First-principles data

crystal & symmetry & system & functional & remark & result \\
\hline
CGe$_2$Si$_5$ & P3m1, No. 156 & +2.25% shear deformation between [11-20] and [1-100] & r²SCAN & - & DOS near E$_F$ (about ±0.2 eV) 0.058 states/eV per atom; strain energy 1.901 meV/atom; shear stress σ$_s$ 1.446 GPa \\
Zr-Al compound ZrAl$_7$ & Fm-3m, No. 225 & - & HSE & doubtful & DOS near E$_F$ (about ±0.2 eV) 0.487 states/eV per atom \\
ZnZr3 & Pmm2 & - & r2SCAN+SOC & doubtful: the average over energy may be far from the value at the Fermi level itself, and can even change the other way & DOS near E$_F$ (about ±0.2 eV) 0.983 states/eV per atom \\
iron cobalt tin silicide (FeCoSnSi$_3$) & C2, No. 5 & - & PET-OMat-S (machine-learned potential) & - & volume per atom 13.8 Å³/atom \\
Ti2Mo & Cmcm & - & GGA-PBEsol & without LO-TO splitting & ω$_{max}$(Γ) 262 cm-1 \\
Ca$_2$YLuCo$_4$Ge$_4$ & C2/m, No. 12 & - & r²SCAN & - & volume per atom 18.4 Å³/atom \\
Ba-Cd-Sn compound BaCdSn & Imm2, No. 44 & - & rev-vdW-DF2 & - & DOS near E$_F$ (about ±0.2 eV) 0.349 states/eV per atom \\
LaBr2 & R3m & +2.4% biaxial strain in the (0001) plane, other dimensions held & r2SCAN+D4 & - & computed E$_{gap}$ 0.00 eV \\
ordered In$_{0.8}$Al$_{0.2}$As & I-4, No. 82 & keeping the In$_4$AlP$_5$ lattice & DD-r2SCANH & - & computed smallest direct gap 1.641 eV \\
cesium yttrium selenide (CsYSe$_2$) & P-3m1, No. 164 & - & SCAN & - & computed E$_{gap}$ 2.35 eV \\
CuAgGe$_2$N$_2$O$_2$ & Pm, No. 6 & - & r2SCAN+D3(BJ)-ATM & - & static k value 8.3 \\
CdInPSe & R3m, No. 160 & - & GGA-PBEsol & - & wavenumber of the lowest-lying optical phonon at the Brillouin zone centre (negative if imaginary) 41.41 cm-1; orientation-averaged phonon thermal conductivity at 300 K 10.12 W/(m K); lattice thermal conductivity κ$_⊥$ (normal to c) at 300 K 9.764 W/(m K); Tr(κ$_L$)/3 at 300 K with zero isotopic mass variance 10.30 W/(m K) \\